DFT results

At the AK13 level, cubic CaSiO$_3$ perovskite (uniaxial strain ε = +2% along [001]) shows a calculated band gap of 4.84 eV.
According to PBEsol, Zr$_2$RuIn [P4/mmm, tetragonal] has a calculated band gap of 0.00 eV.